Simulation summary

r2SCAN meta-GGA predicts that monoclinic SrCF [C2/m] (-1.5% biaxial strain in the (001) plane) has an energy relative to the unstrained cell of 2.877 meV/atom and a mean in-plane stress, positive in tension of -1.602 GPa.
rev-vdW-DF2 predicts that monoclinic Sn2MnO2Cl2 [C2/m] (spins 120° spiral) has a largest spin moment on one atom of 4.355 μB and an energy relative to the parallel start of -22.07 meV per Mn atom.
MACE-MPA-0 (machine-learned potential) gives monoclinic LuCd2SbO6 [C2/m] a lowest optical phonon at the zone centre (negative if imaginary) of 53.13 cm⁻¹.
MACE-MPA-0 (machine-learned potential) gives Sn2HfPbO6 [P4mm] a lowest optical phonon at the zone centre (negative if imaginary) of -115.7 cm⁻¹.
DFT (PBEsol) gives VIn4 [Im-3m] a bulk modulus of 67 GPa.
r2SCAN meta-GGA predicts that hexagonal Ti4InAs3 (titanium indium arsenide) [P6_3/mmc] (+2% biaxial strain in the (11-20) plane) has a volume of 18.8 Å³ per atom.
r2SCAN meta-GGA predicts that L12 TaCo3 [Pm-3m] (+2.25% shear strain between [001] and [110]) has a computed band gap of 0.00 eV.
BEEF-vdW gives Nb2Re2S5Te3 [P3m1] (+1% biaxial strain in the (0001) plane) a density of states within about 0.4 eV of the Fermi level of 0.803 states/eV per atom, an energy relative to the unstrained cell of 1.477 meV/atom and a mean in-plane stress, positive in tension of 1.042 GPa.
DFT (PBEsol) gives stannite-type InMn2CuSe4 [I-42m] (-1% uniaxial strain along [110]) a largest spin moment on one atom of 3.994 μB, an energy relative to the unstrained cell of 0.350 meV/atom and a uniaxial stress, positive in tension of -0.475 GPa.
SevenNet-0+D3(BJ) (machine-learned potential) predicts that orthorhombic CAuClSe [Cmcm] (-1% biaxial strain in the (010) plane) (remark: doubtful: it relaxed to a cell whose proportions differ from the given one's by over 8%) has a volume of 31.3 Å³ per atom.
DFT (PBEsol) predicts that CdMnS2 [Cm] (+1% biaxial strain in the (100) plane, other dimensions held) has a magnetic moment of 0.00 μB per atom.
RPA@r2SCAN gives monoclinic CsHS [P2_1/m] a formation energy of -0.98 eV per atom. In experiments on CsHS (Pm-3m), the formation enthalpy is -263 kJ/mol (298 K).
WC gives orthorhombic ordered Mg0.4Hg0.6S0.4Te0.6 [Imm2] (at 6 GPa) a density of states within about 0.2 eV of the Fermi level of 0.283 states/eV per atom.
WC gives Fe6ZrGe4 [R-3m] (spins 120° order) a magnetic moment of 0.00 μB per atom.
r2SCAN meta-GGA predicts that tetragonal intermetallic Hf2ReRh [P4/mmm] has a formation energy of -0.79 eV per atom.
DFT (PBEsol) predicts that Cd5SSeTe3 [R3m] (+1.5% biaxial strain in the (0001) plane) has an energy relative to the unstrained cell of 2.916 meV/atom and a mean in-plane stress, positive in tension of 1.118 GPa.